Relaxed structures from a DFT study of these cases:
- an As vacancy with added H near the interface of Al2O3 on As-terminated In0.5Ga0.5As(001)
- an As vacancy near the interface of Al2O3 on As-terminated In0.5Ga0.5As(001)

They can include metastable forms and reference structures, such as a clean host or a free molecule. Learned potentials proposed many of the starting structures, and made any amorphous part.

A periodic cell (Al58As55Ga24H5In24O81), relaxed in r2SCAN:
247
Lattice="11.849 0 0 0 11.7451 0 -0.5169 -0.4714 31.2563" pbc="T T T"
As 0.883 0.708 0.241
As 7.972 2.102 0.162
As 4.165 4.752 0.224
As 8.112 7.806 0.25
H 5.277 5.775 0.402
As 10.637 4.891 0.474
As 0.672 6.555 0.587
As 3.437 9.353 0.637
As 9.613 9.757 0.623
In 11.801 2.776 1.576
In 5.77 8.767 1.578
Ga 2.632 11.474 1.627
In 5.747 2.941 1.682
Ga 8.54 0.042 1.755
Ga 2.645 5.75 1.94
Ga 8.99 5.989 1.901
In 11.678 8.672 1.935
As 4.106 1.322 3.012
As 10.084 1.421 3.128
As 7.386 4.438 3.123
As 4.198 7.224 3.217
As 7.259 10.211 3.212
As 1.429 4.134 3.306
As 1.402 10.166 3.353
As 10.121 7.336 3.547
Ga 8.693 2.862 4.609
In 5.659 -0.052 4.66
Ga 2.852 2.744 4.694
In 5.722 5.736 4.724
Ga 2.817 8.663 4.722
In 11.589 11.662 4.708
In 11.724 5.671 4.787
Ga 8.642 8.793 4.808
As 7.325 1.389 6.103
As 1.426 1.335 6.157
As 4.173 4.218 6.184
As 10.033 4.258 6.18
As 1.458 7.201 6.194
As 7.286 7.256 6.189
As 4.142 10.177 6.173
As 10.042 10.214 6.23
Ga 8.679 -0.055 7.637
In 11.679 2.814 7.646
Ga 2.803 5.713 7.635
Ga 8.684 5.782 7.629
In 11.674 8.686 7.647
Ga 2.767 11.616 7.648
In 5.764 2.791 7.684
In 5.726 8.724 7.693
As 4.145 1.317 9.133
As 10.066 1.357 9.108
As 1.423 4.293 9.117
As 7.332 4.321 9.114
As 4.14 7.184 9.101
As 10.057 7.226 9.11
As 1.42 10.159 9.118
As 7.352 10.208 9.119
In -0.176 -0.106 10.588
In 5.768 -0.112 10.641
Ga 2.776 2.803 10.579
Ga 8.708 2.848 10.551
In 5.711 5.744 10.624
In 11.654 5.757 10.595
Ga 2.776 8.641 10.561
Ga 8.721 8.735 10.591
As 10.09 4.234 12.049
As 7.327 7.247 12.033
As 4.211 10.04 12.011
As 1.401 1.381 12.058
As 7.345 1.447 12.061
As 4.12 4.248 12.097
As 1.373 7.249 12.056
As 10.101 10.189 12.085
Ga 2.834 -0.192 13.342
Ga 8.7 5.743 13.419
Ga 8.782 0.034 13.492
Ga 2.661 5.699 13.495
In -0.199 2.814 13.638
In 5.73 2.821 13.637
In 5.782 8.646 13.644
In -0.151 8.742 13.614
As 4.056 1.229 14.907
As 9.987 7.192 14.915
As 7.497 10.265 14.917
As 7.362 4.405 15.037
As 4.074 7.062 14.981
As 1.496 10.312 14.961
As 1.412 4.259 15.133
As 10.184 1.274 15.198
In 5.683 -0.241 16.321
Ga 2.877 8.767 16.293
Ga 8.723 2.872 16.4
In 11.572 5.802 16.442
Ga 8.935 8.866 16.443
Ga 2.332 2.234 16.522
In 5.676 5.717 16.633
In 0.261 0.071 16.883
As 6.684 8.003 17.514
As 4.339 3.486 17.573
As 0.838 7.938 17.56
As 7.265 1.435 17.819
H 8.307 0.337 17.864
As 4.72 9.55 17.893
As 10.843 9.556 17.979
As 10.023 4.521 18.233
H 1.231 7.568 18.98
H 3.995 -0.181 19.171
Al 2.975 3.99 19.376
Al 4.688 2.054 19.549
O 9.569 -0.238 19.694
O 4.587 0.265 19.806
O 1.396 4.629 19.836
O 0.093 1.98 19.921
Al -0.187 3.771 19.868
Al 8.682 5.691 19.94
O 6.904 5.864 19.853
Al 6.947 7.774 19.897
O 2.976 2.337 20.2
O 6.984 9.521 20.229
Al 10.438 1.077 20.294
Al 7.483 1.751 20.343
O 8.787 7.457 20.426
O 9.184 2.35 20.46
Al 8.327 10.633 20.457
Al 5.645 10.684 20.489
O 3.8 5.148 20.553
O 5.957 2.681 20.653
Al 1.568 1.381 20.781
O 7.051 0.1 20.87
Al 5.462 5.723 20.86
Al 2.132 5.809 21.074
O 5.442 7.488 21.103
O 1.213 -0.251 21.155
O 2.608 7.497 21.404
O 8.801 4.899 21.559
O 0.354 6.375 21.587
O 11.195 3.765 21.696
Al 9.786 8.26 21.711
O -0.341 8.865 21.846
O 9.141 9.934 21.875
O 4.663 10.094 21.914
Al 9.324 3.263 22.022
Al 4.113 8.318 21.981
O 10.564 0.836 22.112
Al 0.648 10.361 22.298
O 1.384 2.193 22.393
O 7.728 2.424 22.449
Al 6.036 3.232 22.403
O 6.246 5.038 22.355
Al 1.054 7.845 22.359
O 1.952 4.787 22.591
Al 0.16 5.041 22.662
O 4.339 2.81 22.785
Al 7.927 5.784 22.847
Al 2.687 3.254 22.945
O 9.137 7.142 22.999
O 1.932 9.392 22.989
Al 9.8 11.133 22.982
Al -0.292 2.016 23.051
Al 4.783 10.978 23.541
O 5.899 0.727 23.706
O 10.105 2.9 23.704
O 4.053 7.713 23.691
O 11.381 10.795 23.697
O 8.489 0.003 23.949
Al 7.474 1.498 23.993
O 1.158 7.342 24.074
O 3.538 0.526 24.178
O 6.263 3.106 24.311
O 8.36 4.749 24.272
O 6.122 9.965 24.267
Al 4.679 1.911 24.406
O -0.393 5.125 24.358
O 6.976 6.734 24.398
Al 2.545 8.6 24.54
O 0.387 1.445 24.615
O 8.978 9.248 24.648
Al 8.729 7.558 24.707
O 2.805 3.273 24.759
Al 5.249 7.081 24.805
O 3.77 9.96 24.813
Al 7.728 10.367 24.847
Al 9.949 4.264 24.916
Al 6.662 4.744 25.002
Al -0.022 -0.174 25.206
O 4.925 5.36 25.197
Al 0.68 6.233 25.356
Al 1.521 2.329 25.629
Al 3.06 -0.327 25.708
O 7.904 1.652 25.783
O 1.36 10.723 25.833
Al 3.453 4.587 25.869
Al 5.344 9.811 25.924
O 2.283 5.827 25.993
O 9.589 6.794 25.979
O 4.89 2.081 26.221
O 5.269 8.053 26.288
O 2.219 8.411 26.291
O 10.531 0.276 26.356
O 2.481 1.179 26.515
O 9.805 3.497 26.485
O 7.093 10.215 26.497
Al 9.492 1.727 26.62
O 0.724 3.466 26.57
Al 6.547 2.432 26.66
O 6.812 4.204 26.673
O 4.471 11.07 26.854
O 0.211 6.82 26.951
O 11.115 9.311 27.194
Al 10.431 7.627 27.31
Al 1.109 9.547 27.286
O 3.428 3.844 27.506
Al 2.055 6.971 27.514
Al 3.521 2.037 27.671
Al 10.701 10.931 27.845
Al 5.15 7.621 28.041
Al 7.771 9.978 28.115
Al 1.037 3.624 28.248
O 3.788 6.512 28.217
O 8.555 8.409 28.186
O 6.91 2.032 28.312
Al 6.738 4.904 28.295
O 0.526 11.15 28.32
O 9.386 1.943 28.39
Al 9.665 3.73 28.351
O 6.569 6.642 28.425
O 9.083 11.147 28.49
O 1.757 8.479 28.638
Al 4.801 11.169 28.631
O 1.908 2.14 28.809
O 8.428 4.939 28.768
O 1.621 5.32 28.782
O 4.687 9.154 28.784
O 4.54 1.302 28.919
O 11.285 4.112 28.876
O 10.322 6.777 28.909
O 6.62 11.104 28.937
Al 3.599 4.904 29.016
Al 7.988 0.784 29.118
Al 8.44 6.871 29.128
O 5.427 4.104 29.157
O 3.016 11.05 29.194
Al 1.573 0.425 29.403
Al -0.145 5.766 29.473
Al 3.038 9.291 29.589
Al 5.753 2.373 29.661
H 9.538 9.504 30.453

A periodic cell (Al58As55Ga24H5In24O81), relaxed in r2SCAN:
247
Lattice="11.849 0 0 0 11.7451 0 -0.5169 -0.4714 31.2563" pbc="T T T"
As 0.885 0.716 0.245
As 7.96 2.11 0.156
As 4.162 4.757 0.216
As 8.117 7.818 0.256
H 5.274 5.781 0.379
As 10.652 4.909 0.474
As 0.685 6.573 0.586
As 3.442 9.361 0.636
As 9.621 9.768 0.625
In 11.811 2.789 1.579
In 5.777 8.779 1.581
Ga 2.64 11.484 1.628
In 5.752 2.956 1.685
Ga 8.545 0.054 1.758
Ga 2.657 5.76 1.942
Ga 9.001 6.001 1.904
In 11.687 8.685 1.942
As 4.116 1.332 3.015
As 10.095 1.432 3.131
As 7.397 4.45 3.127
As 4.211 7.233 3.22
As 7.269 10.221 3.216
As 1.441 4.146 3.309
As 1.414 10.178 3.359
As 10.133 7.346 3.553
Ga 8.707 2.874 4.615
In 11.605 -0.068 4.717
In 5.674 -0.038 4.666
Ga 2.868 2.757 4.699
In 5.738 5.75 4.732
Ga 2.833 8.675 4.728
In 11.74 5.684 4.794
Ga 8.657 8.804 4.815
As 7.344 1.399 6.11
As 1.448 1.348 6.166
As 4.192 4.228 6.192
As 10.052 4.269 6.187
As 1.477 7.211 6.202
As 7.305 7.265 6.201
As 4.163 10.187 6.18
As 10.06 10.224 6.237
Ga 8.701 -0.045 7.648
Ga 2.823 5.725 7.645
Ga 8.705 5.791 7.643
In 5.788 2.803 7.694
In 11.701 2.828 7.658
In 5.748 8.737 7.706
In 11.696 8.697 7.656
Ga 2.793 11.628 7.658
As 4.182 1.321 9.148
As 10.092 1.365 9.117
As 1.446 4.306 9.131
As 7.36 4.324 9.13
As 4.162 7.195 9.111
As 10.081 7.236 9.123
As 1.441 10.175 9.123
As 7.378 10.218 9.134
In -0.152 -0.097 10.602
Ga 2.805 2.808 10.586
Ga 8.741 2.852 10.571
In -0.171 5.769 10.614
In 5.738 5.753 10.631
Ga 2.801 8.661 10.566
Ga 8.749 8.748 10.609
In 5.808 -0.102 10.673
As 7.358 7.253 12.04
As 4.239 10.047 12.027
As 1.431 1.386 12.067
As 7.409 1.438 12.1
As 10.123 4.235 12.07
As 4.152 4.25 12.097
As 1.39 7.284 12.062
As 10.132 10.202 12.109
Ga 2.86 -0.184 13.358
Ga 8.736 5.757 13.431
Ga 2.684 5.718 13.467
Ga 8.842 0.03 13.568
In 5.767 2.817 13.638
In -0.164 2.807 13.659
In 5.825 8.657 13.656
In -0.127 8.765 13.652
As 4.098 1.232 14.904
As 10.004 7.208 14.942
As 7.408 4.391 15.037
As 4.097 7.063 14.952
As 1.538 10.324 14.998
As 7.521 10.265 14.961
As 1.443 4.298 15.108
As 10.291 1.261 15.276
Ga 2.938 8.768 16.298
Ga 8.771 2.856 16.403
In -0.25 5.811 16.442
In 5.672 11.487 16.359
Ga 2.395 2.308 16.468
Ga 8.923 8.84 16.507
In 5.679 5.69 16.574
In 0.464 0.048 17.043
As 6.652 7.961 17.517
As 4.402 3.473 17.582
As 0.901 7.914 17.569
H 8.338 0.324 17.817
As 7.291 1.418 17.784
As 4.731 9.533 17.904
As 10.91 9.524 18.028
As 10.027 4.539 18.236
H 1.32 7.484 18.967
Al 3.002 4.023 19.332
Al 4.654 1.962 19.593
O 9.567 -0.267 19.664
Al -0.179 3.779 19.849
O 1.402 4.636 19.801
O 6.897 5.855 19.842
O 4.572 0.298 19.905
O 0.057 1.968 19.885
Al 8.667 5.701 19.936
Al 6.911 7.799 19.899
H 0.965 10.908 20.059
Al 10.371 1.093 20.249
O 2.944 2.398 20.174
O 6.922 9.559 20.207
Al 7.436 1.749 20.27
O 8.748 7.468 20.427
Al 8.291 10.638 20.435
O 9.137 2.353 20.461
O 3.8 5.156 20.545
Al 5.574 10.778 20.475
Al 1.579 1.38 20.628
O 5.967 2.739 20.621
O 7.095 0.126 20.905
Al 5.47 5.701 20.853
O 1.12 11.347 20.937
Al 2.133 5.78 21.073
O 5.447 7.467 21.11
O 2.604 7.478 21.425
O 8.822 4.909 21.56
O 0.36 6.341 21.591
O 11.224 3.697 21.709
Al 9.734 8.258 21.712
O 11.478 8.827 21.85
O 9.123 9.938 21.857
O 4.644 10.071 21.928
Al 9.282 3.255 22.024
Al 4.13 8.307 21.976
O 10.58 0.804 22.061
O 1.405 1.999 22.313
Al 0.546 10.298 22.345
Al 6.03 3.223 22.383
O 6.246 5.034 22.36
Al 1.049 7.814 22.353
O 7.713 2.447 22.492
O 1.924 4.678 22.548
Al 0.154 5.008 22.662
O 4.341 2.767 22.756
Al 7.918 5.775 22.845
Al 2.673 3.141 22.88
Al -0.302 2.025 22.983
O 9.108 7.145 23.002
O 1.883 9.412 22.985
Al 9.747 11.154 22.959
Al 4.77 10.967 23.529
O 5.885 0.709 23.74
O 10.091 2.88 23.686
O 4.032 7.714 23.692
O 11.333 10.813 23.693
O 8.468 0.012 23.958
Al 7.448 1.503 24.006
O 1.152 7.334 24.066
O 3.513 0.524 24.162
O 6.222 3.104 24.323
O 8.346 4.742 24.27
O 11.438 5.118 24.349
O 6.101 9.946 24.268
Al 4.664 1.904 24.402
O 6.957 6.727 24.41
Al 2.532 8.599 24.536
O 0.371 1.466 24.572
O 8.953 9.251 24.638
O 2.786 3.25 24.714
Al 8.699 7.561 24.712
Al 5.229 7.081 24.807
O 3.745 9.961 24.807
Al 7.702 10.369 24.845
Al 9.934 4.241 24.901
Al 6.638 4.745 24.993
Al -0.043 -0.142 25.199
O 4.899 5.359 25.185
Al 0.658 6.23 25.351
Al 1.502 2.335 25.607
Al 3.037 -0.324 25.696
O 7.88 1.658 25.79
Al 3.425 4.576 25.837
O 1.329 10.731 25.814
Al 5.321 9.811 25.923
O 2.263 5.825 25.98
O 9.568 6.808 25.981
O 4.86 2.076 26.223
O 5.245 8.054 26.289
O 2.194 8.416 26.283
O 10.518 0.294 26.353
O 2.451 1.181 26.501
O 0.71 3.475 26.549
O 9.79 3.496 26.478
O 7.071 10.218 26.496
Al 9.466 1.732 26.624
Al 6.518 2.442 26.655
O 6.79 4.214 26.668
O 4.444 11.072 26.847
O 0.193 6.824 26.942
O 11.095 9.317 27.191
Al 10.414 7.632 27.31
Al 1.088 9.554 27.279
O 3.4 3.845 27.484
Al 2.035 6.974 27.507
Al 3.498 2.038 27.657
Al 10.682 10.938 27.839
Al 5.13 7.624 28.042
Al 7.751 9.984 28.114
Al 1.02 3.63 28.23
O 3.766 6.518 28.211
O 8.537 8.418 28.192
O 6.885 2.04 28.308
Al 9.646 3.738 28.344
Al 6.719 4.911 28.29
O 0.507 11.156 28.312
O 9.363 1.953 28.391
O 6.55 6.648 28.43
O 9.062 11.158 28.478
O 1.738 8.485 28.63
Al 4.779 11.174 28.625
O 1.885 2.144 28.795
O 8.409 4.945 28.767
O 1.603 5.321 28.773
O 4.668 9.16 28.779
O 4.514 1.307 28.913
O 11.268 4.115 28.863
O 10.308 6.78 28.908
O 6.598 11.112 28.933
Al 3.577 4.905 28.998
Al 7.963 0.792 29.114
O 5.402 4.108 29.142
Al 8.424 6.878 29.13
O 2.995 11.053 29.187
Al 1.556 0.431 29.397
Al -0.165 5.764 29.478
Al 3.019 9.295 29.585
Al 5.727 2.379 29.655
H 9.545 9.512 30.453

A periodic cell (Al58As55Ga24H5In24O81), relaxed in r2SCAN:
247
Lattice="11.849 0 0 0 11.7451 0 -0.5169 -0.4714 31.2563" pbc="T T T"
As 0.905 0.728 0.235
As 7.955 2.101 0.184
As 4.159 4.746 0.203
As 8.117 7.794 0.251
As 10.641 4.884 0.448
H 5.271 5.768 0.384
As 0.673 6.551 0.559
As 3.453 9.366 0.632
As 9.612 9.75 0.632
In 11.806 2.781 1.574
In 5.778 8.761 1.578
Ga 2.642 11.483 1.623
In 5.735 2.953 1.688
Ga 8.539 0.04 1.76
Ga 2.643 5.75 1.923
Ga 8.996 5.984 1.887
In 11.684 8.664 1.927
As 4.103 1.329 3.018
As 10.085 1.425 3.126
As 7.386 4.445 3.121
As 4.194 7.224 3.209
As 7.257 10.213 3.215
As 1.427 4.144 3.303
As 1.402 10.169 3.342
As 10.124 7.331 3.54
Ga 8.692 2.869 4.605
In 5.657 -0.047 4.662
Ga 2.847 2.754 4.695
In 5.72 5.744 4.721
Ga 2.815 8.669 4.715
In 11.59 11.666 4.703
In 11.723 5.677 4.79
Ga 8.645 8.794 4.802
As 7.321 1.399 6.102
As 1.418 1.345 6.157
As 4.167 4.23 6.184
As 10.028 4.267 6.18
As 1.454 7.212 6.194
As 7.282 7.267 6.188
As 4.135 10.187 6.173
As 10.039 10.222 6.228
Ga 8.673 -0.045 7.635
In 11.671 2.824 7.649
Ga 2.795 5.726 7.637
Ga 8.677 5.794 7.629
In 11.669 8.695 7.647
Ga 2.76 11.628 7.648
In 5.758 2.801 7.682
In 5.72 8.736 7.693
As 4.133 1.337 9.135
As 10.052 1.372 9.11
As 1.41 4.309 9.12
As 7.322 4.335 9.113
As 4.131 7.2 9.103
As 10.047 7.239 9.112
As 1.411 10.172 9.118
As 7.342 10.224 9.121
In 5.753 -0.095 10.64
In 11.663 -0.092 10.583
Ga 2.765 2.827 10.586
Ga 8.694 2.866 10.556
In 5.699 5.756 10.623
In 11.638 5.769 10.602
Ga 2.764 8.655 10.565
Ga 8.712 8.753 10.592
As 7.314 7.261 12.03
As 4.195 10.06 12.012
As 1.385 1.398 12.055
As 7.318 1.474 12.063
As 4.103 4.28 12.11
As 10.069 4.253 12.062
As 1.356 7.264 12.063
As 10.09 10.213 12.086
Ga 2.816 -0.172 13.343
Ga 8.673 5.765 13.436
Ga 8.762 0.064 13.48
Ga 2.643 5.729 13.519
In -0.205 2.835 13.638
In 5.765 8.656 13.636
In -0.168 8.761 13.617
In 5.707 2.849 13.651
As 4.024 1.254 14.911
As 9.967 7.219 14.925
As 7.499 10.266 14.89
As 4.053 7.112 15.006
As 1.477 10.336 14.967
As 1.402 4.268 15.149
As 7.32 4.442 15.066
As 10.161 1.297 15.195
In 5.677 -0.233 16.257
Ga 2.863 8.822 16.333
Ga 8.776 2.964 16.391
In 11.565 5.826 16.434
Ga 2.266 2.197 16.549
Ga 8.916 8.892 16.456
In 5.627 5.764 16.681
In 0.215 0.078 16.878
As 6.653 8.061 17.518
As 4.184 3.552 17.594
As 0.829 7.955 17.572
As 7.264 1.463 17.715
As 4.75 9.666 17.942
As 10.834 9.568 17.999
H 8.213 0.397 18.192
As 10.007 4.527 18.206
H 1.213 7.577 18.99
Al 5.38 2.125 19.108
Al 3.023 3.816 19.586
O 9.51 -0.258 19.666
Al -0.179 3.76 19.821
O 1.424 4.596 19.799
O 6.86 5.891 19.827
O 4.679 0.586 19.861
O 0.019 1.942 19.944
Al 8.625 5.686 19.913
Al 6.915 7.811 19.89
O 6.93 9.561 20.222
H 3.916 0.893 20.382
Al 10.409 0.987 20.377
O 8.77 7.449 20.371
Al 5.557 10.761 20.378
O 9.219 2.319 20.497
Al 8.288 10.629 20.491
O 6.123 2.864 20.594
O 3.825 5.117 20.605
Al 7.547 1.778 20.673
O 2.789 2.414 20.705
O 7.04 0.117 20.891
Al 1.382 1.366 20.925
Al 5.458 5.75 20.88
Al 2.137 5.799 21.044
O 5.432 7.518 21.093
O 1.171 -0.293 21.202
O 2.623 7.495 21.382
O 8.731 4.92 21.545
O 11.128 3.896 21.566
O 0.393 6.368 21.586
Al 9.815 8.223 21.621
O 9.126 9.86 21.838
O -0.338 8.846 21.866
O 4.623 10.155 21.868
Al 9.399 3.338 21.977
Al 4.105 8.356 21.959
O 10.515 0.654 22.173
O 7.735 2.426 22.445
Al 6.046 3.308 22.394
O 6.245 5.104 22.394
Al 1.079 7.828 22.357
Al 0.612 10.336 22.361
O 1.961 4.694 22.517
O 1.166 2.136 22.554
Al 2.695 3.1 22.628
Al 0.192 4.985 22.619
O 4.405 2.785 22.753
Al 7.934 5.836 22.866
O 9.193 7.163 22.96
O 1.933 9.377 23.002
Al 11.431 1.768 23.221
Al 9.713 10.822 23.19
Al 4.771 10.991 23.521
O 10.109 2.893 23.648
O 4.079 7.729 23.67
O 5.877 0.726 23.761
O 11.388 10.727 23.806
O 8.453 0.039 23.951
Al 7.441 1.522 24.014
O 3.503 0.519 24.14
O 1.197 7.311 24.066
O 6.302 3.111 24.299
O 8.386 4.782 24.288
O -0.386 5.106 24.321
O 7.037 6.851 24.333
O 6.11 9.958 24.258
Al 4.616 1.942 24.391
Al 2.565 8.573 24.541
O 9.008 9.416 24.462
Al 8.763 7.684 24.619
O 2.897 3.208 24.665
O 0.294 1.376 24.784
Al 5.299 7.096 24.761
O 3.769 9.96 24.809
Al 9.977 4.226 24.884
Al 7.672 10.446 24.859
Al 6.697 4.713 25.014
O 4.991 5.372 25.17
Al -0.041 -0.257 25.333
Al 0.727 6.172 25.321
Al 1.567 2.334 25.548
Al 3.065 -0.326 25.696
O 7.898 1.64 25.808
Al 3.49 4.554 25.785
O 9.579 6.978 25.936
Al 5.327 9.797 25.915
O 1.392 10.702 25.893
O 2.345 5.818 25.951
O 4.901 2.081 26.211
O 5.285 8.042 26.268
O 2.244 8.394 26.297
O 10.464 0.197 26.42
O 2.495 1.188 26.484
O 0.807 3.524 26.478
O 9.837 3.459 26.459
O 7.11 10.183 26.499
Al 9.485 1.694 26.644
Al 6.545 2.416 26.684
O 6.834 4.184 26.683
O 4.485 11.078 26.838
O 0.236 6.779 26.907
O 11.141 9.306 27.216
Al 10.497 7.619 27.283
Al 1.143 9.534 27.313
O 3.455 3.853 27.463
Al 2.09 6.947 27.488
Al 3.529 2.049 27.637
Al 10.686 10.898 27.926
Al 5.172 7.615 28.021
Al 1.066 3.642 28.172
O 3.812 6.513 28.209
Al 7.749 9.99 28.151
O 6.906 2.037 28.34
Al 9.681 3.726 28.34
Al 6.754 4.895 28.299
O 8.523 8.44 28.252
O 0.518 11.148 28.348
O 9.383 1.948 28.404
O 6.585 6.631 28.414
O 1.772 8.452 28.644
O 9.069 11.143 28.564
Al 4.791 11.18 28.616
O 1.642 5.328 28.742
O 1.905 2.152 28.764
O 11.313 4.115 28.818
O 8.451 4.94 28.752
O 4.7 9.151 28.76
O 4.525 1.311 28.907
O 10.339 6.777 28.871
O 6.599 11.128 28.936
Al 3.622 4.899 28.981
Al 8.448 6.879 29.119
Al 7.979 0.793 29.153
O 5.432 4.107 29.154
O 3.014 11.04 29.17
Al 1.585 0.442 29.39
Al -0.122 5.763 29.438
Al 3.058 9.279 29.581
Al 5.731 2.374 29.674
H 9.535 9.494 30.461

A periodic cell (Al58As55Ga24H5In24O81), relaxed in r2SCAN:
247
Lattice="11.849 0 0 0 11.7451 0 -0.5169 -0.4714 31.2563" pbc="T T T"
As 0.88 0.709 0.236
As 7.979 2.117 0.175
As 4.163 4.754 0.226
As 8.109 7.806 0.254
H 5.271 5.776 0.427
As 10.618 4.87 0.469
As 0.65 6.534 0.583
As 3.426 9.348 0.64
As 9.604 9.755 0.632
In 11.789 2.764 1.577
In 5.759 8.76 1.577
Ga 2.617 11.468 1.627
In 5.734 2.936 1.676
Ga 8.526 0.039 1.753
Ga 2.628 5.74 1.933
Ga 8.978 5.976 1.899
In 11.667 8.654 1.931
As 4.091 1.317 3.009
As 10.07 1.41 3.131
As 7.368 4.429 3.125
As 4.178 7.214 3.213
As 7.244 10.205 3.21
As 1.413 4.126 3.304
As 1.382 10.154 3.349
As 10.105 7.325 3.546
Ga 8.673 2.849 4.604
In 5.636 -0.065 4.653
Ga 2.835 2.736 4.689
In 5.696 5.721 4.717
Ga 2.795 8.65 4.714
In 11.565 11.642 4.705
In 11.702 5.657 4.781
Ga 8.62 8.778 4.8
As 1.404 1.322 6.145
As 7.304 1.372 6.096
As 4.15 4.207 6.186
As 10.011 4.244 6.174
As 1.434 7.189 6.188
As 7.262 7.239 6.182
As 4.119 10.164 6.165
As 10.015 10.196 6.229
Ga 8.647 -0.078 7.632
In 11.654 2.793 7.635
Ga 2.773 5.704 7.629
Ga 8.654 5.761 7.619
In 11.645 8.665 7.639
Ga 2.742 11.604 7.632
In 5.742 2.771 7.673
In 5.696 8.702 7.681
As 4.123 1.296 9.12
As 10.04 1.333 9.095
As 1.396 4.273 9.105
As 7.308 4.297 9.107
As 4.106 7.176 9.098
As 10.023 7.205 9.1
As 1.387 10.153 9.098
As 7.312 10.186 9.115
Ga 8.681 2.813 10.537
Ga 2.742 8.652 10.542
In 5.723 -0.143 10.641
In 11.643 -0.126 10.58
Ga 2.758 2.786 10.561
In 5.668 5.709 10.603
In 11.615 5.725 10.575
Ga 8.674 8.703 10.577
As 1.381 1.362 12.038
As 7.305 1.419 12.049
As 10.07 4.184 12.033
As 1.338 7.242 12.006
As 7.274 7.214 12.012
As 4.145 10.044 12.034
As 4.097 4.212 12.088
As 10.06 10.163 12.06
Ga 2.806 -0.149 13.389
Ga 2.612 5.686 13.435
Ga 8.65 5.682 13.362
Ga 8.718 -0.02 13.459
In -0.167 2.807 13.626
In 5.716 8.611 13.621
In -0.198 8.695 13.568
In 5.672 2.752 13.657
As 9.932 7.121 14.836
As 4.008 7.027 14.947
As 1.444 10.258 14.934
As 7.394 10.257 14.882
As 3.994 1.243 15.002
As 7.349 4.342 15.008
As 10.111 1.287 15.113
As 1.408 4.294 15.096
Ga 8.756 8.732 16.282
Ga 2.861 8.757 16.293
In 11.512 5.756 16.398
In 5.628 11.493 16.396
Ga 8.692 2.848 16.45
In 5.661 5.683 16.538
Ga 2.346 2.414 16.669
In -0.231 11.416 16.651
As 0.721 7.901 17.506
As 6.616 7.935 17.509
As 4.507 3.526 17.648
H 8.384 0.286 17.835
H 0.618 0.633 17.828
As 7.312 1.359 17.845
As 10.568 9.338 17.916
As 4.685 9.485 17.865
As 10.023 4.514 18.24
H 1.002 7.556 18.956
Al 3.036 4.001 19.379
Al 4.71 1.974 19.649
O 9.664 -0.256 19.712
O 4.729 0.292 19.842
O 1.448 4.663 19.82
O 6.918 5.906 19.849
O 0.125 2.005 19.94
Al -0.131 3.79 19.86
Al 8.685 5.726 19.946
Al 6.946 7.839 19.909
O 3.003 2.376 20.227
O 6.978 9.613 20.159
Al 10.48 1.092 20.316
Al 7.515 1.768 20.369
O 8.789 7.5 20.436
O 9.216 2.362 20.467
Al 8.375 10.657 20.461
O 3.838 5.179 20.568
Al 5.687 10.839 20.573
O 6.023 2.737 20.67
Al 1.61 1.381 20.771
Al 5.496 5.75 20.874
O 7.196 0.139 21
Al 2.174 5.831 21.079
O 5.482 7.524 21.116
O 1.175 -0.229 21.161
O 2.645 7.526 21.408
O 8.829 4.928 21.556
O 0.396 6.397 21.588
O 11.224 3.809 21.675
Al 9.8 8.277 21.736
O -0.323 8.874 21.848
O 9.154 9.941 21.894
Al 9.371 3.291 22.02
Al 4.151 8.359 21.988
O 4.716 10.117 21.959
O 10.574 0.865 22.136
Al 0.652 10.376 22.309
O 1.414 2.2 22.396
Al 6.08 3.263 22.415
O 6.281 5.076 22.374
Al 1.089 7.867 22.359
O 7.781 2.479 22.496
O 1.984 4.8 22.592
Al 0.194 5.06 22.66
O 4.378 2.836 22.793
Al 2.72 3.264 22.934
Al 7.959 5.795 22.856
O 9.153 7.16 23.017
O 1.948 9.422 22.996
Al 9.807 11.162 22.985
Al -0.252 2.021 23.062
Al 4.811 11.005 23.563
O 5.929 0.754 23.728
O 10.169 2.943 23.705
O 4.079 7.742 23.7
O 11.383 10.804 23.708
O 8.517 0.019 23.983
Al 7.507 1.518 24.005
O 1.19 7.368 24.078
O 3.567 0.553 24.196
O 6.282 3.136 24.337
O 8.393 4.774 24.286
O 6.146 9.991 24.297
Al 4.708 1.94 24.415
O -0.361 5.162 24.359
O 6.997 6.749 24.431
Al 2.57 8.627 24.543
O 0.416 1.45 24.625
Al 8.739 7.565 24.73
O 8.99 9.253 24.685
O 2.83 3.289 24.759
Al 5.267 7.107 24.821
O 3.79 9.985 24.83
Al 9.986 4.293 24.923
Al 7.753 10.386 24.875
Al 6.688 4.778 25.013
Al -0.009 -0.164 25.213
O 4.944 5.386 25.21
Al 0.709 6.261 25.357
Al 1.548 2.344 25.63
Al 3.079 -0.304 25.72
O 7.933 1.681 25.795
O 1.378 10.742 25.842
Al 3.473 4.604 25.87
Al 5.363 9.836 25.944
O 2.307 5.848 26.002
O 9.61 6.802 25.997
O 4.91 2.103 26.237
O 5.285 8.078 26.306
O 2.24 8.431 26.296
O 10.553 0.297 26.371
O 2.501 1.198 26.531
O 9.834 3.522 26.493
O 7.11 10.245 26.524
Al 9.52 1.753 26.629
O 0.749 3.48 26.574
Al 6.571 2.463 26.658
O 6.834 4.234 26.685
O 4.485 11.091 26.875
O 0.236 6.838 26.96
O 11.135 9.331 27.204
Al 10.457 7.646 27.314
Al 1.13 9.567 27.29
O 3.447 3.865 27.513
Al 2.083 6.996 27.514
Al 3.549 2.058 27.673
Al 10.722 10.952 27.856
Al 5.171 7.645 28.055
Al 7.79 10.004 28.137
O 3.808 6.536 28.232
O 8.569 8.436 28.207
O 6.928 2.059 28.317
Al 1.059 3.64 28.251
Al 6.757 4.927 28.305
O 0.548 11.167 28.329
O 9.406 1.97 28.4
Al 9.686 3.757 28.355
O 6.588 6.664 28.437
O 9.105 11.171 28.508
O 1.777 8.5 28.643
Al 4.82 11.193 28.648
O 1.927 2.161 28.823
O 8.448 4.964 28.777
O 1.645 5.339 28.788
O 4.707 9.176 28.805
O 4.557 1.325 28.932
O 11.307 4.137 28.88
O 10.343 6.802 28.915
Al 3.615 4.925 29.018
O 6.639 11.132 28.96
Al 8.008 0.812 29.122
Al 8.457 6.891 29.131
O 5.446 4.129 29.172
O 3.038 11.072 29.22
Al 1.593 0.447 29.409
Al -0.114 5.794 29.455
Al 3.055 9.311 29.598
Al 5.772 2.396 29.662
H 9.524 9.506 30.461
